First-principles data

Hf8AlGe3 in P422, #89 by PBEsol (remark: doubtful) => energy of mixing ΔE_mix (reference states: Hf2Ge and Hf2Al, both in space group I4/mcm) -11.78 meV atom⁻¹